Calculated properties

rhombohedral Al1 Ga1 In1 S6 Sc1 [R3] by PW91 => calculated band gap 1.6 eV
Y2HfO5 [Cmcm] by HSE06@PBE => calculated band gap 5.8 eV
orthorhombic ordered Mg0.5Zn0.5S0.75Te0.25 [Amm2] by PBEsol => calculated band gap 1.0 eV
cubic ordered Al0.75Ga0.25Sb [P-43m] by r2SCAN => calculated band gap 0.8 eV
wurtzite AlAs(10-10) slab, 14.0 Å film by r2SCAN => calculated band gap 1.8 eV; vs observed: bulk AlAs (cubic, F-43m): band gap = 2.16 eV (indirect)
tetragonal Ag1 Mg2(001) slab [I4/mmm], 15.1 Å film by r2SCAN+D3(BJ) => calculated band gap 0.0 eV
tetragonal Br1 Ca1 P1 Sr1(110) slab [P4/mmm], 12.3 Å film by HSE06 => calculated band gap 1.2 eV
γ-TeO2(001) slab [P212121], 8.8 Å film by PBE => calculated band gap 2.9 eV; vs observed: bulk TeO2 (α, P41212): optical gap = 3.75 eV